{"compound": "gas-phase dissociative ionization e⁻ + GaH(OiPr) → GaH⁺ + OiPr + 2 e⁻", "method": "ωB97M-V//ωB97X-D3(BJ)", "remark": "not checked against measurements", "thermodynamic energy threshold E_thr at 0 K [eV]": 10.74}
{"compound": "gas-phase ion-pair formation e⁻ + GaMe2(NCO) → GaMe(NCO)⁺ + CH3⁻ + e⁻", "method": "ωB97M-V//ωB97X-D3(BJ)", "remark": "not checked against measurements", "thermodynamic energy threshold E_thr at 0 K [eV]": 10.06}
{"compound": "the gas-phase dissociative electron attachment e⁻ + (SiCl3)2O → SiCl3O + SiCl3⁻", "system": "parent molecule: hexachlorodisiloxane", "method": "B2GP-PLYP-D3(BJ)//ωB97X-D3(BJ)", "remark": "not checked against measurements", "thermodynamic energy threshold E_thr at 0 K [eV]": 3.12}
{"compound": "gas-phase dissociative electron attachment e⁻ + RhMe(CO)3 → Rh(CO)3⁻ + CH3", "method": "PBE0-D3(BJ)//ωB97X-D3(BJ)", "remark": "not checked against measurements", "thermodynamic energy threshold E_thr at 0 K [eV]": 0.00}
{"compound": "gas-phase dissociative ionization e⁻ + InCl(OMe) → In(OMe)⁺ + Cl + 2 e⁻", "method": "ωB97M-V//ωB97X-D3(BJ)", "remark": "not checked against measurements", "thermodynamic energy threshold E_thr at 0 K [eV]": 10.26}
{"compound": "gas-phase dissociative electron attachment e⁻ + ZnEt(OSiH3) → ZnEt + SiH3O⁻", "method": "B2GP-PLYP-D3(BJ)//ωB97X-D3(BJ)", "remark": "not checked against measurements", "thermodynamic energy threshold E_thr at 0 K [eV]": 1.48}
{"compound": "gas-phase ion-pair formation e⁻ + MgEtCl → MgEt⁺ + Cl⁻ + e⁻", "method": "r²SCAN-D4//ωB97X-D3(BJ)", "remark": "not checked against measurements", "thermodynamic energy threshold E_thr at 0 K [eV]": 7.77}
{"compound": "the gas-phase dissociative electron attachment e⁻ + CH2SH → HSCH⁻ + H", "system": "parent molecule: sulfanylmethyl radical", "method": "CCSD(T)//ωB97X-D3(BJ)", "remark": "not checked against measurements", "thermodynamic energy threshold E_thr at 0 K [eV]": 3.29}
{"compound": "ion-pair production in the gas phase (e + In(SH)3 → In(SH)2⁺ + SH⁻ + e)", "method": "B2GP-PLYP-D3(BJ)//ωB97X-D3(BJ)", "remark": "not checked against measurements", "thermodynamic energy threshold E_thr at 0 K [eV]": 7.98}
{"compound": "dissociative electron attachment to gas-phase MoO2(NH2)2 yielding O⁻ and MoO(NH2)2", "method": "CCSD(T)//ωB97X-D3(BJ)", "remark": "not checked against measurements; some of this molecule's thresholds have a large triples correction; a ground state's spin is unsure", "thermodynamic energy threshold E_thr at 0 K [eV]": 5.33}
{"compound": "NH2⁺ + AsH + 2e⁻ fragmentation channel of gas-phase AsH(NH2) under electron impact", "method": "PBE0-D3(BJ)//ωB97X-D3(BJ)", "remark": "not checked against measurements", "thermodynamic energy threshold E_thr at 0 K [eV]": 13.83}
{"compound": "gas-phase dissociative ionization e⁻ + CH3CO → CMe⁺ + O + 2 e⁻", "system": "parent molecule: acetyl radical", "method": "PBE0-D3(BJ)//ωB97X-D3(BJ)", "remark": "not checked against measurements", "thermodynamic energy threshold E_thr at 0 K [eV]": 16.44}